First-principles data

At the DFT-r2SCAN level, a Ga atom (bonded to 4 O; 2.78 Å from the defect) at an O vacancy holding one H (charge -1; as H on metal; the missing O was bonded to 2 In and 2 Zn; nearest metals In at 1.7 Å, Zn at 1.8 Å, In at 2.1 Å, Zn at 2.3 Å and Ga at 3.4 Å) in amorphous InGaZnO4 of low density (5.24 g/cm³) (remark: not checked against measurements; a learned potential made the glass; it may ionize in a larger cell; metals trap two of the electrons, and in HSE06 such forms are almost never as stable as charge +1; without the cell's charged background, about 0.2 eV higher per unit of positive charge; with the core hole its sign may differ) shows a Ga 1s binding energy shift in the initial-state approximation, relative to the Ga mean in the pristine film of 0.02 eV and a change in the atom's initial-state Ga 1s binding energy on introducing the defect of 0.11 eV. At the DFT-r2SCAN level, O-deficient, Sc-doped monoclinic Hf0.5Zr0.5O2 (P21/c), 6.25% of cation sites holding Sc and 1.56% of O sites empty for charge neutrality (clamped to the polar phase's (111) plane at +3% biaxial strain, in its own lowest orientation, one quasi-random Hf15Zr15Sc2O63 cell) (remark: not checked against measurements) shows a mean static k value at fixed strain of 20.0, an out-of-plane static permittivity at fixed strain, long axis about 55° and twofold axis about 55° from the film normal, with the normal inside the obtuse monoclinic angle of 19.8, a mean optical dielectric constant of 4.77, a lowest eigenvalue of the clamped static dielectric tensor of 16.5, an intermediate principal static κ at fixed strain of 20.6 and a largest principal static dielectric constant at fixed strain of 23.0. At the HSE06 (partly with r²SCAN force constants) + T-matrix and Boltzmann transport level, Y on a lattice site in diamond-cubic Ge (charge -1, Y relaxed off the site, no free-carrier scattering, 1e20 defects/cm³) (remark: the same calculation in r2SCAN missed its lab check on dopants that give free carriers; from a small supercell, whose images affect the defect strongly; rough, as an atom is too loosely held to be harmonic) shows an average phonon-defect scattering rate at 0.5 THz of 0.32 ns⁻¹, an average phonon-defect scattering rate at 1 THz of 94 ns⁻¹, an average phonon-defect scattering rate at 1.5 THz of 41 ns⁻¹, an average phonon-defect scattering rate at 2 THz of 130 ns⁻¹, an average phonon-defect scattering rate at 3 THz of 100 ns⁻¹ and an average phonon-defect scattering rate at 4 THz of 80 ns⁻¹. According to RPBE on rescaled r²SCAN geometries, a free-standing 1.24 nm thick (111) film of NiSi2 [Fm-3m] (12 atomic layers, both faces Si-terminated and cut 0.78 Å above the next Ni layer, 300 K, current along [10-1]) (remark: not checked against measurements) has a ballistic Landauer conductance per width of 8.81 G₀/nm, a Sharvin conductance per unit area of 0.540 ×10¹⁵ S/m², a ballistic G/A as a fraction of the bulk value of 0.906 and a relative conductivity σ/σ_bulk (constant-τ approximation, same τ for both) of 0.786.